Simulation summary

CoC4N2H4Cl2, phosphorus dopant on a carbon site in a sheet, 1 in 8 | HSE (remark: doubtful: the run may have ended in a false, metastable or unconverged electronic or spin state) | electron affinity 4.30 eV
CuAgAl2O4 in P2/m, #10 | DD-PBE0 | computed band gap 3.24 eV
ScPt2In, slab model of the (110) surface, about 7 Å thick | HSE | work function 4.32 eV
KCrS2 in R3m, neutral K interstitial, 28-atom cell | GGA-PBEsol | net spin moment of the cell 20 μB | largest spin moment on one atom 2.717 μB
MnCo4Pd (110) in P2/m, #10, 4.4 Å film | SevenNet-l3i5 (machine-learned potential) | surface energy 1.62 J/m2
PtAu (100) in Cmmm, #65, 5.6 Å film | r²SCAN | computed band gap 0.00 eV; vs measured: bulk Au0.5Pt0.5 (alloy): band gap = 0 eV (metallic, no gap)
Cr4FeIr4 in Imm2 | MACE-MPA-0 (machine-learned potential) | bulk modulus 203 GPa
Al2Te3 (010) in Cc, #9, 12.7 Å film | MGGAC | computed smallest direct gap 2.071 eV; vs measured: bulk Al2Te3 (hexagonal, P63mc): band gap = 2.3 eV
Ga2SnTe in I-42d, #122 | HSE | computed widest gap near the Fermi level 0.684 eV | computed gap between filled and empty levels 0.684 eV
ThRh2B2C in I4/mmm, #139, gallium dopant on a boron site, 1 in 10 | HSE12s | density of states within about 0.4 eV of the Fermi level 0.157 states/eV per atom
ZrZn2Al5 in P-1, #2 | r²SCAN | computed band gap 0.00 eV
Pu2Pd2In in P4/mbm, #127 | HSE (remark: not the ground state) | net moment 2.12 μB/atom
MnCo2Al (110) in Fm-3m, #225, 9.9 Å film | BEEF-vdW (remark: doubtful: it includes the strain energy of another functional's geometry) | surface energy 2.48 J/m2
AgAl3In2Se8 in P-4, #81 | SCAN (remark: doubtful: it includes the strain energy of another functional's geometry) | energy of mixing from AgIn5Se8 and AgAl5Se8 in the P-42m structure -3.299 meV/atom
ordered MgTe0.5S0.5 in Cm, #8 | r²SCAN (remark: doubtful) | hole mass (harmonic mean over directions) 0.690 m_e
full-Heusler NbNi2Sn (110), 8.7 Å film | LDA | computed band gap 0.00 eV; vs measured: bulk NbNi2Sn (Heusler, Fm-3m): band gap = 0 eV (a metal, no gap)
MnCoPd3Ni3 in P4mm, #99, lithium dopant on a nickel site (next to 2 Co, 2 Mn, 6 Ni and 2 Pd), 1 in 12 | r²SCAN (remark: doubtful) | density of states within about 0.4 eV of the Fermi level 0.702 states/eV per atom
TiPdNiSn in F-43m, #216, neutral palladium-site vacancy, 32-atom cell | LDA | density of states within about 0.4 eV of the Fermi level 0.707 states/eV per atom
Sr2MoAlO6 in Fm-3m, #225, tantalum dopant on a molybdenum site, 1 in 4 | OFR2 | density of states within about 0.4 eV of the Fermi level 0.260 states/eV per atom | spin polarisation near the Fermi level 74.57 % | net spin moment of the cell 3 μB | largest spin moment on one atom 0.805 μB
ScGeNbO6 in P42nm, neutral Ge-on-Nb antisite, 36-atom cell, from the pure elements | BEEF-vdW (remark: doubtful: it includes the strain energy of another functional's geometry) | defect formation energy 5.52 eV
La2Pd2SiGe3 in Amm2 | r²SCAN | mean distance from Si to its 3 nearest neighbours 2.463 Å
ScZr2ZnN in P4/mmm, #123, neutral zirconium-site vacancy, 30-atom cell, from the pure elements | SevenNet-0 (machine-learned potential) | defect formation energy 1.38 eV
CuMoO4-III in P-1, (010) surface, 14.5 Å film | GGA-PBEsol (remark: not the ground state; doubtful: two programs disagree under PBEsol) | net moment 0.16 μB/atom
Cu4Sn3Bi in Pmm2, #25, antimony dopant on a bismuth site, 1 in 4 | r2SCAN+SOC (remark: doubtful: it includes the strain energy of another functional's geometry) | substitution energy -0.42 eV